* SnCdPb3S5 (space group R3m, No. 160): MACE-MPA-0 (machine-learned potential) elastic constant C44 28.78 GPa, Poisson's ratio (Hill average) 0.335, longitudinal speed of sound in a polycrystal 3.487 km/s, transverse speed of sound in a polycrystal 1.738 km/s, elastic Debye temperature 197.8 K
* Ga2InAs2Sb (space group P3m1): PET-OMAD-S (machine-learned potential) elastic constant C44 23.72 GPa, Poisson's ratio (Hill average) 0.286, Vickers hardness (empirical estimate) 3.988 GPa, longitudinal speed of sound in a polycrystal 4.001 km/s, transverse speed of sound in a polycrystal 2.191 km/s, elastic Debye temperature 244.1 K
* Mg2Hg2SSe3 (space group P3m1, No. 156): PET-OMAD-S (machine-learned potential) elastic constant C44 10.63 GPa, Poisson's ratio (Hill average) 0.381, longitudinal speed of sound in a polycrystal 3.436 km/s, transverse speed of sound in a polycrystal 1.505 km/s, elastic Debye temperature 169.7 K
* MgLi8 (space group I4/mmm): PET-OMAD-S (machine-learned potential) (remark: doubtful: it relaxed to a cell whose proportions differ from the given one's by over 8%) elastic constant C44 14.20 GPa, Poisson's ratio (Hill average) 0.279, longitudinal speed of sound in a polycrystal 6.115 km/s, transverse speed of sound in a polycrystal 3.384 km/s, elastic Debye temperature 412.7 K